Calculated properties

At the transition-state theory on rev-vdW-DF2//r2SCAN+rVV10 (no better than guessing on published processes) level, the initial uptake of HfCl4 after the inhibitor C6H6 (100 Pa; a layer with a one-molecule gap in each cell wherever it stays) on bare W(110) versus amorphous Si3N4 with 4.3 NH2 and 4.3 NH per nm² (precursor at 10 Pa) (remark: this method missed its lab check on sticking probabilities; first steps on ideal surfaces, not a film's selectivity; one patch of a glass that a learned potential made; the slab has a lower form; this approach missed its lab check on selectivity; uptake on Si3N4 may be too high; uptake on W(110) may be too high) shows a log10 of the uptake rate on W(110) over that on Si3N4 (150 °C) of 0.0, a log10 of the uptake rate on W(110) over that on Si3N4 (250 °C) of 0.0 and a log10 of the uptake rate on W(110) over that on Si3N4 (350 °C) of 0.0.